Relaxed structures from a DFT study of IrF6 adsorbed on Ir(111) precovered with 5.8 CO per nm²

They can include metastable forms and reference structures, such as a clean host or a free molecule. Learned potentials proposed many of the starting structures, and made any amorphous part.

A slab (C6F6Ir97O6), relaxed in rev-vdW-DF2 with the first 64 atoms held:
115
Lattice="10.9144 0 0 -5.4572 9.4522 0 0 0 27.5" pbc="T T F"
Ir 1.364 0.788 6
Ir 4.093 0.788 6
Ir 6.822 0.788 6
Ir 9.55 0.788 6
Ir 0 3.151 6
Ir 2.729 3.151 6
Ir 5.457 3.151 6
Ir 8.186 3.151 6
Ir -1.364 5.514 6
Ir 1.364 5.514 6
Ir 4.093 5.514 6
Ir 6.822 5.514 6
Ir -2.729 7.877 6
Ir 0 7.877 6
Ir 2.729 7.877 6
Ir 5.457 7.877 6
Ir 0 0 8.228
Ir 2.729 0 8.228
Ir 5.457 0 8.228
Ir 8.186 0 8.228
Ir -1.364 2.363 8.228
Ir 1.364 2.363 8.228
Ir 4.093 2.363 8.228
Ir 6.822 2.363 8.228
Ir -2.729 4.726 8.228
Ir 0 4.726 8.228
Ir 2.729 4.726 8.228
Ir 5.457 4.726 8.228
Ir -4.093 7.089 8.228
Ir -1.364 7.089 8.228
Ir 1.364 7.089 8.228
Ir 4.093 7.089 8.228
Ir 0 1.575 10.456
Ir 2.729 1.575 10.456
Ir 5.457 1.575 10.456
Ir 8.186 1.575 10.456
Ir -1.364 3.938 10.456
Ir 1.364 3.938 10.456
Ir 4.093 3.938 10.456
Ir 6.822 3.938 10.456
Ir -2.729 6.301 10.456
Ir 0 6.301 10.456
Ir 2.729 6.301 10.456
Ir 5.457 6.301 10.456
Ir -4.093 8.665 10.456
Ir -1.364 8.665 10.456
Ir 1.364 8.665 10.456
Ir 4.093 8.665 10.456
Ir 1.364 0.788 12.684
Ir 4.093 0.788 12.684
Ir 6.822 0.788 12.684
Ir 9.55 0.788 12.684
Ir 0 3.151 12.684
Ir 2.729 3.151 12.684
Ir 5.457 3.151 12.684
Ir 8.186 3.151 12.684
Ir -1.364 5.514 12.684
Ir 1.364 5.514 12.684
Ir 4.093 5.514 12.684
Ir 6.822 5.514 12.684
Ir -2.729 7.877 12.684
Ir 0 7.877 12.684
Ir 2.729 7.877 12.684
Ir 5.457 7.877 12.684
Ir 0.015 0.009 14.93
Ir 2.719 0 14.927
Ir 8.188 0.002 14.929
Ir -1.354 2.345 14.902
Ir 1.371 2.348 14.925
Ir 4.079 2.359 14.904
Ir 6.82 2.359 14.879
Ir -2.717 4.721 14.877
Ir 0.026 4.732 14.891
Ir 2.742 4.723 14.929
Ir 5.461 4.731 14.881
Ir -4.08 7.102 14.902
Ir -1.363 7.083 14.926
Ir 1.369 7.087 14.941
Ir 4.081 7.099 14.89
Ir -0.002 9.429 14.883
Ir 5.457 1.555 17.016
Ir -1.336 3.931 17.017
Ir 5.46 6.315 17.019
Ir 8.165 1.608 17.07
Ir 1.368 3.935 17.061
Ir 4.15 3.934 17.073
Ir 6.831 3.937 17.068
Ir -2.739 6.252 17.066
Ir -1.351 8.661 17.063
Ir 4.103 8.653 17.06
Ir -0.023 1.591 17.293
Ir 2.77 1.585 17.282
Ir -0.023 6.276 17.288
Ir 2.777 6.279 17.292
Ir -4.083 8.623 17.291
Ir 1.369 8.697 17.284
C 2.959 1.635 19.131
C -0.155 1.721 19.142
F 7.891 2.123 19.091
F 4.742 3.908 19.09
F -3.041 5.745 19.087
C -0.15 6.141 19.138
C 2.96 6.229 19.141
C -4.116 8.433 19.139
C 1.32 8.876 19.134
Ir 6.835 3.927 19.698
O 3.059 1.646 20.277
O -0.21 1.793 20.289
O -0.208 6.068 20.284
O 3.052 6.209 20.287
O -4.141 8.341 20.286
O 1.288 8.961 20.28
F 6.033 2.526 20.676
F 8.455 3.937 20.668
F 6.018 5.33 20.662

A slab (C6F6Ir97O6, net moment 1.3 μB), relaxed in rev-vdW-DF2 with the first 64 atoms held:
115
Lattice="10.9144 0 0 -5.4572 9.4522 0 0 0 27.5" pbc="T T F"
Ir 1.364 0.788 6
Ir 4.093 0.788 6
Ir 6.822 0.788 6
Ir 9.55 0.788 6
Ir 0 3.151 6
Ir 2.729 3.151 6
Ir 5.457 3.151 6
Ir 8.186 3.151 6
Ir -1.364 5.514 6
Ir 1.364 5.514 6
Ir 4.093 5.514 6
Ir 6.822 5.514 6
Ir -2.729 7.877 6
Ir 0 7.877 6
Ir 2.729 7.877 6
Ir 5.457 7.877 6
Ir 0 0 8.228
Ir 2.729 0 8.228
Ir 5.457 0 8.228
Ir 8.186 0 8.228
Ir -1.364 2.363 8.228
Ir 1.364 2.363 8.228
Ir 4.093 2.363 8.228
Ir 6.822 2.363 8.228
Ir -2.729 4.726 8.228
Ir 0 4.726 8.228
Ir 2.729 4.726 8.228
Ir 5.457 4.726 8.228
Ir -4.093 7.089 8.228
Ir -1.364 7.089 8.228
Ir 1.364 7.089 8.228
Ir 4.093 7.089 8.228
Ir 0 1.575 10.456
Ir 2.729 1.575 10.456
Ir 5.457 1.575 10.456
Ir 8.186 1.575 10.456
Ir -1.364 3.938 10.456
Ir 1.364 3.938 10.456
Ir 4.093 3.938 10.456
Ir 6.822 3.938 10.456
Ir -2.729 6.301 10.456
Ir 0 6.301 10.456
Ir 2.729 6.301 10.456
Ir 5.457 6.301 10.456
Ir -4.093 8.665 10.456
Ir -1.364 8.665 10.456
Ir 1.364 8.665 10.456
Ir 4.093 8.665 10.456
Ir 1.364 0.788 12.684
Ir 4.093 0.788 12.684
Ir 6.822 0.788 12.684
Ir 9.55 0.788 12.684
Ir 0 3.151 12.684
Ir 2.729 3.151 12.684
Ir 5.457 3.151 12.684
Ir 8.186 3.151 12.684
Ir -1.364 5.514 12.684
Ir 1.364 5.514 12.684
Ir 4.093 5.514 12.684
Ir 6.822 5.514 12.684
Ir -2.729 7.877 12.684
Ir 0 7.877 12.684
Ir 2.729 7.877 12.684
Ir 5.457 7.877 12.684
Ir 5.452 0.008 14.909
Ir 8.19 0 14.884
Ir 4.092 2.345 14.913
Ir -1.342 2.366 14.917
Ir 6.82 2.354 14.887
Ir -2.717 4.723 14.885
Ir -0.004 4.711 14.904
Ir 2.733 4.72 14.885
Ir 5.462 4.731 14.885
Ir -1.363 7.09 14.888
Ir 1.369 7.087 14.876
Ir 4.11 7.09 14.907
Ir 6.814 7.097 14.915
Ir -2.719 9.45 14.949
Ir 1.368 2.367 14.951
Ir 5.458 9.443 14.95
Ir 8.184 1.575 17.036
Ir 4.114 3.945 17.035
Ir 6.831 3.929 17.03
Ir -2.716 6.285 17.041
Ir 0.022 6.299 17.032
Ir 2.723 6.303 17.035
Ir 1.378 8.643 17.04
Ir 0.001 1.572 17.109
Ir 2.743 1.576 17.115
Ir -4.083 8.65 17.107
Ir 5.486 1.589 17.272
Ir -1.386 3.942 17.285
Ir 1.4 3.968 17.264
Ir 5.476 6.265 17.279
Ir -1.334 8.62 17.253
Ir 4.059 8.663 17.268
C 5.621 1.72 19.12
C -1.559 3.983 19.133
C 1.588 4.317 19.083
C 5.533 6.086 19.127
C -1.116 8.282 19.072
C 3.664 8.647 19.087
F -0.031 1.549 19.297
F 2.756 1.616 19.296
F -4.038 8.62 19.293
O 1.721 4.623 20.184
O -0.911 8.014 20.172
O 3.332 8.604 20.188
O 5.732 1.804 20.263
O -1.679 4.027 20.277
O 5.56 5.952 20.27
Ir 1.381 0.775 20.493
F 2.748 0.06 21.572
F 1.317 2.313 21.577
F -5.375 9.4 21.576

A slab (C6F6Ir97O6), relaxed in rev-vdW-DF2 with the first 64 atoms held:
115
Lattice="10.9144 0 0 -5.4572 9.4522 0 0 0 27.5" pbc="T T F"
Ir 1.364 0.788 6
Ir 4.093 0.788 6
Ir 6.822 0.788 6
Ir 9.55 0.788 6
Ir 0 3.151 6
Ir 2.729 3.151 6
Ir 5.457 3.151 6
Ir 8.186 3.151 6
Ir -1.364 5.514 6
Ir 1.364 5.514 6
Ir 4.093 5.514 6
Ir 6.822 5.514 6
Ir -2.729 7.877 6
Ir 0 7.877 6
Ir 2.729 7.877 6
Ir 5.457 7.877 6
Ir 0 0 8.228
Ir 2.729 0 8.228
Ir 5.457 0 8.228
Ir 8.186 0 8.228
Ir -1.364 2.363 8.228
Ir 1.364 2.363 8.228
Ir 4.093 2.363 8.228
Ir 6.822 2.363 8.228
Ir -2.729 4.726 8.228
Ir 0 4.726 8.228
Ir 2.729 4.726 8.228
Ir 5.457 4.726 8.228
Ir -4.093 7.089 8.228
Ir -1.364 7.089 8.228
Ir 1.364 7.089 8.228
Ir 4.093 7.089 8.228
Ir 0 1.575 10.456
Ir 2.729 1.575 10.456
Ir 5.457 1.575 10.456
Ir 8.186 1.575 10.456
Ir -1.364 3.938 10.456
Ir 1.364 3.938 10.456
Ir 4.093 3.938 10.456
Ir 6.822 3.938 10.456
Ir -2.729 6.301 10.456
Ir 0 6.301 10.456
Ir 2.729 6.301 10.456
Ir 5.457 6.301 10.456
Ir -4.093 8.665 10.456
Ir -1.364 8.665 10.456
Ir 1.364 8.665 10.456
Ir 4.093 8.665 10.456
Ir 1.364 0.788 12.684
Ir 4.093 0.788 12.684
Ir 6.822 0.788 12.684
Ir 9.55 0.788 12.684
Ir 0 3.151 12.684
Ir 2.729 3.151 12.684
Ir 5.457 3.151 12.684
Ir 8.186 3.151 12.684
Ir -1.364 5.514 12.684
Ir 1.364 5.514 12.684
Ir 4.093 5.514 12.684
Ir 6.822 5.514 12.684
Ir -2.729 7.877 12.684
Ir 0 7.877 12.684
Ir 2.729 7.877 12.684
Ir 5.457 7.877 12.684
Ir 2.72 0.002 14.919
Ir 8.195 0 14.948
Ir 1.368 2.337 14.917
Ir 9.558 2.332 14.906
Ir 4.084 2.356 14.898
Ir 6.826 2.352 14.885
Ir -2.716 4.723 14.878
Ir 0.018 4.727 14.885
Ir 2.748 4.715 14.919
Ir 5.47 4.735 14.883
Ir -4.08 7.107 14.903
Ir -1.361 7.079 14.926
Ir 1.363 7.1 14.911
Ir 4.092 7.115 14.887
Ir -0.005 9.435 14.88
Ir 0.015 0.004 14.969
Ir 5.454 1.565 17.02
Ir -1.34 3.933 17.013
Ir 5.449 6.3 17.025
Ir 8.159 1.621 17.077
Ir 1.391 3.948 17.051
Ir 6.827 3.937 17.07
Ir 4.134 3.962 17.083
Ir -2.731 6.245 17.07
Ir 2.746 6.275 17.051
Ir -1.352 8.659 17.052
Ir -0.01 1.612 17.282
Ir 2.778 1.596 17.278
Ir 0.005 6.266 17.292
Ir -4.049 8.62 17.294
Ir 4.089 8.628 17.279
Ir 1.333 8.679 17.277
C 2.977 1.693 19.127
C -0.093 1.825 19.128
F 7.875 2.108 19.099
F 4.738 3.954 19.094
F -3.009 5.733 19.089
C -0.004 6.036 19.135
C -3.87 8.456 19.136
C 4.041 8.452 19.128
C 1.092 8.865 19.113
Ir 6.83 3.94 19.7
O 0.919 8.966 20.245
O 3.083 1.741 20.27
O -0.121 1.941 20.272
O 0.008 5.884 20.275
O 4.008 8.345 20.274
O -3.751 8.379 20.277
F 6.011 2.549 20.678
F 8.446 3.924 20.677
F 6.032 5.359 20.656

A slab (C6F6Ir97O6, net moment 1.3 μB), relaxed in rev-vdW-DF2 with the first 64 atoms held:
115
Lattice="10.9144 0 0 -5.4572 9.4522 0 0 0 27.5" pbc="T T F"
Ir 1.364 0.788 6
Ir 4.093 0.788 6
Ir 6.822 0.788 6
Ir 9.55 0.788 6
Ir 0 3.151 6
Ir 2.729 3.151 6
Ir 5.457 3.151 6
Ir 8.186 3.151 6
Ir -1.364 5.514 6
Ir 1.364 5.514 6
Ir 4.093 5.514 6
Ir 6.822 5.514 6
Ir -2.729 7.877 6
Ir 0 7.877 6
Ir 2.729 7.877 6
Ir 5.457 7.877 6
Ir 0 0 8.228
Ir 2.729 0 8.228
Ir 5.457 0 8.228
Ir 8.186 0 8.228
Ir -1.364 2.363 8.228
Ir 1.364 2.363 8.228
Ir 4.093 2.363 8.228
Ir 6.822 2.363 8.228
Ir -2.729 4.726 8.228
Ir 0 4.726 8.228
Ir 2.729 4.726 8.228
Ir 5.457 4.726 8.228
Ir -4.093 7.089 8.228
Ir -1.364 7.089 8.228
Ir 1.364 7.089 8.228
Ir 4.093 7.089 8.228
Ir 0 1.575 10.456
Ir 2.729 1.575 10.456
Ir 5.457 1.575 10.456
Ir 8.186 1.575 10.456
Ir -1.364 3.938 10.456
Ir 1.364 3.938 10.456
Ir 4.093 3.938 10.456
Ir 6.822 3.938 10.456
Ir -2.729 6.301 10.456
Ir 0 6.301 10.456
Ir 2.729 6.301 10.456
Ir 5.457 6.301 10.456
Ir -4.093 8.665 10.456
Ir -1.364 8.665 10.456
Ir 1.364 8.665 10.456
Ir 4.093 8.665 10.456
Ir 1.364 0.788 12.684
Ir 4.093 0.788 12.684
Ir 6.822 0.788 12.684
Ir 9.55 0.788 12.684
Ir 0 3.151 12.684
Ir 2.729 3.151 12.684
Ir 5.457 3.151 12.684
Ir 8.186 3.151 12.684
Ir -1.364 5.514 12.684
Ir 1.364 5.514 12.684
Ir 4.093 5.514 12.684
Ir 6.822 5.514 12.684
Ir -2.729 7.877 12.684
Ir 0 7.877 12.684
Ir 2.729 7.877 12.684
Ir 5.457 7.877 12.684
Ir 5.464 0.016 14.921
Ir 8.186 0.013 14.908
Ir 1.355 2.34 14.92
Ir 4.098 2.348 14.9
Ir 6.829 2.354 14.901
Ir 9.55 2.358 14.931
Ir -2.718 4.714 14.889
Ir -0.014 4.719 14.879
Ir 2.737 4.728 14.874
Ir 5.475 4.723 14.886
Ir -1.365 7.096 14.885
Ir 1.374 7.107 14.883
Ir 4.118 7.092 14.907
Ir 6.815 7.097 14.917
Ir -2.716 9.443 14.941
Ir 5.443 9.44 14.948
Ir 6.836 3.938 17.036
Ir 1.398 3.961 17.042
Ir 4.071 3.955 17.035
Ir -2.711 6.291 17.04
Ir 0.046 6.289 17.034
Ir 2.715 6.267 17.046
Ir 0.021 1.576 17.093
Ir 2.722 1.587 17.088
Ir 1.375 8.63 17.05
Ir -4.077 8.65 17.112
Ir 5.441 1.599 17.261
Ir 8.187 1.58 17.256
Ir -1.333 3.981 17.267
Ir 5.49 6.247 17.287
Ir -1.334 8.617 17.26
Ir 4.08 8.624 17.252
C 8.204 1.636 19.112
C 5.347 1.838 19.104
C -1.227 4.256 19.105
C 5.663 5.997 19.119
C -1.149 8.304 19.085
C 3.829 8.368 19.078
F 2.713 1.724 19.245
F -0.018 1.642 19.255
F -4.057 8.706 19.331
O 5.307 2.002 20.243
O -1.165 4.462 20.236
O 5.786 5.808 20.249
O -0.973 8.058 20.195
O 3.615 8.155 20.189
O 8.208 1.68 20.262
Ir 1.375 0.911 20.477
F 1.335 2.53 21.444
F 0.065 0.152 21.597
F 2.734 0.233 21.59

A slab (C6F6Ir97O6), relaxed in rev-vdW-DF2 with the first 64 atoms held:
115
Lattice="10.9144 0 0 -5.4572 9.4522 0 0 0 27.5" pbc="T T F"
Ir 1.364 0.788 6
Ir 4.093 0.788 6
Ir 6.822 0.788 6
Ir 9.55 0.788 6
Ir 0 3.151 6
Ir 2.729 3.151 6
Ir 5.457 3.151 6
Ir 8.186 3.151 6
Ir -1.364 5.514 6
Ir 1.364 5.514 6
Ir 4.093 5.514 6
Ir 6.822 5.514 6
Ir -2.729 7.877 6
Ir 0 7.877 6
Ir 2.729 7.877 6
Ir 5.457 7.877 6
Ir 0 0 8.228
Ir 2.729 0 8.228
Ir 5.457 0 8.228
Ir 8.186 0 8.228
Ir -1.364 2.363 8.228
Ir 1.364 2.363 8.228
Ir 4.093 2.363 8.228
Ir 6.822 2.363 8.228
Ir -2.729 4.726 8.228
Ir 0 4.726 8.228
Ir 2.729 4.726 8.228
Ir 5.457 4.726 8.228
Ir -4.093 7.089 8.228
Ir -1.364 7.089 8.228
Ir 1.364 7.089 8.228
Ir 4.093 7.089 8.228
Ir 0 1.575 10.456
Ir 2.729 1.575 10.456
Ir 5.457 1.575 10.456
Ir 8.186 1.575 10.456
Ir -1.364 3.938 10.456
Ir 1.364 3.938 10.456
Ir 4.093 3.938 10.456
Ir 6.822 3.938 10.456
Ir -2.729 6.301 10.456
Ir 0 6.301 10.456
Ir 2.729 6.301 10.456
Ir 5.457 6.301 10.456
Ir -4.093 8.665 10.456
Ir -1.364 8.665 10.456
Ir 1.364 8.665 10.456
Ir 4.093 8.665 10.456
Ir 1.364 0.788 12.684
Ir 4.093 0.788 12.684
Ir 6.822 0.788 12.684
Ir 9.55 0.788 12.684
Ir 0 3.151 12.684
Ir 2.729 3.151 12.684
Ir 5.457 3.151 12.684
Ir 8.186 3.151 12.684
Ir -1.364 5.514 12.684
Ir 1.364 5.514 12.684
Ir 4.093 5.514 12.684
Ir 6.822 5.514 12.684
Ir -2.729 7.877 12.684
Ir 0 7.877 12.684
Ir 2.729 7.877 12.684
Ir 5.457 7.877 12.684
Ir 0.009 0.003 14.892
Ir 6.831 2.346 14.896
Ir -1.345 2.364 14.913
Ir 1.345 2.369 14.915
Ir 4.092 2.353 14.88
Ir -2.701 4.738 14.904
Ir 2.719 4.727 14.887
Ir 5.47 4.716 14.878
Ir 1.345 7.101 14.908
Ir 4.095 7.087 14.893
Ir 6.827 7.073 14.919
Ir -2.716 9.432 14.877
Ir 2.727 9.449 14.891
Ir -0.002 4.717 14.961
Ir -1.352 7.083 14.953
Ir 0.005 9.439 14.95
Ir 2.731 1.559 17.021
Ir 8.195 1.573 17.042
Ir 6.845 3.919 17.023
Ir 2.751 6.321 17.03
Ir -4.099 8.655 17.04
Ir 4.118 8.654 17.043
Ir 5.455 1.629 17.077
Ir 1.432 3.922 17.082
Ir 4.108 3.938 17.073
Ir 5.427 6.273 17.072
Ir 0.033 1.527 17.291
Ir -1.37 3.901 17.293
Ir -2.773 6.304 17.283
Ir 0.046 6.289 17.26
Ir -1.379 8.707 17.283
Ir 1.427 8.696 17.302
C 0.216 1.282 19.125
F 5.203 2.142 19.097
C -1.531 3.708 19.132
F 1.995 3.891 19.098
F 5.093 5.787 19.091
C 0.189 6.229 19.114
C -2.997 6.33 19.129
C -1.471 8.922 19.13
C 1.698 8.879 19.13
Ir 4.106 3.942 19.699
O 0.338 1.1 20.255
O -1.633 3.574 20.271
O 0.252 6.201 20.262
O -3.123 6.368 20.271
O -1.514 9.035 20.273
O 1.875 9.019 20.26
F 3.326 2.525 20.673
F 5.733 3.977 20.656
F 3.261 5.321 20.672

A slab (C6F6Ir97O6, net moment 1.4 μB), relaxed in rev-vdW-DF2 with the first 64 atoms held:
115
Lattice="10.9144 0 0 -5.4572 9.4522 0 0 0 27.5" pbc="T T F"
Ir 1.364 0.788 6
Ir 4.093 0.788 6
Ir 6.822 0.788 6
Ir 9.55 0.788 6
Ir 0 3.151 6
Ir 2.729 3.151 6
Ir 5.457 3.151 6
Ir 8.186 3.151 6
Ir -1.364 5.514 6
Ir 1.364 5.514 6
Ir 4.093 5.514 6
Ir 6.822 5.514 6
Ir -2.729 7.877 6
Ir 0 7.877 6
Ir 2.729 7.877 6
Ir 5.457 7.877 6
Ir 0 0 8.228
Ir 2.729 0 8.228
Ir 5.457 0 8.228
Ir 8.186 0 8.228
Ir -1.364 2.363 8.228
Ir 1.364 2.363 8.228
Ir 4.093 2.363 8.228
Ir 6.822 2.363 8.228
Ir -2.729 4.726 8.228
Ir 0 4.726 8.228
Ir 2.729 4.726 8.228
Ir 5.457 4.726 8.228
Ir -4.093 7.089 8.228
Ir -1.364 7.089 8.228
Ir 1.364 7.089 8.228
Ir 4.093 7.089 8.228
Ir 0 1.575 10.456
Ir 2.729 1.575 10.456
Ir 5.457 1.575 10.456
Ir 8.186 1.575 10.456
Ir -1.364 3.938 10.456
Ir 1.364 3.938 10.456
Ir 4.093 3.938 10.456
Ir 6.822 3.938 10.456
Ir -2.729 6.301 10.456
Ir 0 6.301 10.456
Ir 2.729 6.301 10.456
Ir 5.457 6.301 10.456
Ir -4.093 8.665 10.456
Ir -1.364 8.665 10.456
Ir 1.364 8.665 10.456
Ir 4.093 8.665 10.456
Ir 1.364 0.788 12.684
Ir 4.093 0.788 12.684
Ir 6.822 0.788 12.684
Ir 9.55 0.788 12.684
Ir 0 3.151 12.684
Ir 2.729 3.151 12.684
Ir 5.457 3.151 12.684
Ir 8.186 3.151 12.684
Ir -1.364 5.514 12.684
Ir 1.364 5.514 12.684
Ir 4.093 5.514 12.684
Ir 6.822 5.514 12.684
Ir -2.729 7.877 12.684
Ir 0 7.877 12.684
Ir 2.729 7.877 12.684
Ir 5.457 7.877 12.684
Ir 9.54 2.348 14.914
Ir 1.361 2.357 14.913
Ir 4.106 2.359 14.896
Ir 6.84 2.359 14.904
Ir 0.003 4.723 14.903
Ir 2.728 4.732 14.901
Ir 5.468 4.732 14.878
Ir 8.173 4.721 14.923
Ir -4.083 7.071 14.884
Ir -1.357 7.078 14.884
Ir 1.391 7.099 14.92
Ir 4.089 7.091 14.905
Ir -2.728 9.449 14.891
Ir 0.029 9.446 14.893
Ir 5.443 9.449 14.905
Ir 2.736 9.433 14.968
Ir 5.443 1.575 17.043
Ir 4.099 3.919 17.033
Ir -0.001 6.28 17.046
Ir 5.477 6.297 17.04
Ir -4.059 8.657 17.034
Ir -1.374 8.672 17.035
Ir 0.022 1.573 17.078
Ir 2.762 1.558 17.079
Ir -1.344 3.948 17.053
Ir 1.362 3.936 17.077
Ir 8.2 1.593 17.259
Ir 6.79 3.954 17.286
Ir -2.699 6.321 17.297
Ir 2.744 6.255 17.267
Ir 4.153 8.643 17.273
Ir 1.315 8.657 17.288
C 8.222 1.668 19.116
C 6.453 4.044 19.11
C 2.837 6.086 19.117
C -2.564 6.486 19.14
C 4.439 8.539 19.109
C 1.02 8.605 19.121
F 2.87 1.56 19.243
F 0.073 1.529 19.257
F 1.307 3.93 19.257
O 6.229 4.127 20.237
O 4.609 8.449 20.244
O 8.211 1.699 20.267
O 2.916 6.011 20.262
O -2.468 6.591 20.283
O 0.834 8.566 20.258
Ir 1.463 2.331 20.439
F 1.545 0.756 21.471
F 0.091 3.064 21.509
F 2.815 3.148 21.461

A slab (C6Ir96O6), relaxed in rev-vdW-DF2 with the first 64 atoms held:
108
Lattice="10.9144 0 0 -5.4572 9.4522 0 0 0 27.5" pbc="T T F"
Ir 1.364 0.788 6
Ir 4.093 0.788 6
Ir 6.822 0.788 6
Ir 9.55 0.788 6
Ir 0 3.151 6
Ir 2.729 3.151 6
Ir 5.457 3.151 6
Ir 8.186 3.151 6
Ir -1.364 5.514 6
Ir 1.364 5.514 6
Ir 4.093 5.514 6
Ir 6.822 5.514 6
Ir -2.729 7.877 6
Ir 0 7.877 6
Ir 2.729 7.877 6
Ir 5.457 7.877 6
Ir 0 0 8.228
Ir 2.729 0 8.228
Ir 5.457 0 8.228
Ir 8.186 0 8.228
Ir -1.364 2.363 8.228
Ir 1.364 2.363 8.228
Ir 4.093 2.363 8.228
Ir 6.822 2.363 8.228
Ir -2.729 4.726 8.228
Ir 0 4.726 8.228
Ir 2.729 4.726 8.228
Ir 5.457 4.726 8.228
Ir -4.093 7.089 8.228
Ir -1.364 7.089 8.228
Ir 1.364 7.089 8.228
Ir 4.093 7.089 8.228
Ir 0 1.575 10.456
Ir 2.729 1.575 10.456
Ir 5.457 1.575 10.456
Ir 8.186 1.575 10.456
Ir -1.364 3.938 10.456
Ir 1.364 3.938 10.456
Ir 4.093 3.938 10.456
Ir 6.822 3.938 10.456
Ir -2.729 6.301 10.456
Ir 0 6.301 10.456
Ir 2.729 6.301 10.456
Ir 5.457 6.301 10.456
Ir -4.093 8.665 10.456
Ir -1.364 8.665 10.456
Ir 1.364 8.665 10.456
Ir 4.093 8.665 10.456
Ir 1.364 0.788 12.684
Ir 4.093 0.788 12.684
Ir 6.822 0.788 12.684
Ir 9.55 0.788 12.684
Ir 0 3.151 12.684
Ir 2.729 3.151 12.684
Ir 5.457 3.151 12.684
Ir 8.186 3.151 12.684
Ir -1.364 5.514 12.684
Ir 1.364 5.514 12.684
Ir 4.093 5.514 12.684
Ir 6.822 5.514 12.684
Ir -2.729 7.877 12.684
Ir 0 7.877 12.684
Ir 2.729 7.877 12.684
Ir 5.457 7.877 12.684
Ir 0.016 0.005 14.929
Ir 2.723 0.003 14.93
Ir 1.369 2.347 14.929
Ir 6.824 2.349 14.88
Ir -1.344 2.352 14.896
Ir 4.079 2.351 14.895
Ir -2.715 4.731 14.88
Ir 0.02 4.732 14.901
Ir 2.72 4.733 14.9
Ir 5.451 4.73 14.879
Ir -4.089 7.107 14.895
Ir -1.347 7.098 14.896
Ir 4.083 7.093 14.9
Ir 0 9.433 14.896
Ir 2.733 9.432 14.901
Ir 1.368 7.087 14.961
Ir 5.488 1.597 17.046
Ir 8.175 1.596 17.046
Ir -1.389 3.937 17.046
Ir 4.137 3.929 17.047
Ir -2.731 6.264 17.046
Ir 5.488 6.267 17.047
Ir 1.376 3.937 17.058
Ir 6.832 3.932 17.054
Ir -1.352 8.656 17.062
Ir 4.099 8.657 17.058
Ir -0.031 1.594 17.294
Ir 2.777 1.59 17.286
Ir -0.027 6.272 17.294
Ir 2.788 6.269 17.299
Ir -4.083 8.615 17.286
Ir 1.374 8.703 17.294
C -0.22 1.709 19.128
C 2.981 1.696 19.12
C -0.208 6.145 19.13
C 2.99 6.166 19.132
C -4.083 8.386 19.12
C 1.368 8.923 19.13
O -0.338 1.782 20.276
O 3.108 1.762 20.267
O -0.312 6.067 20.278
O 3.114 6.106 20.28
O -4.085 8.242 20.267
O 1.365 9.052 20.278
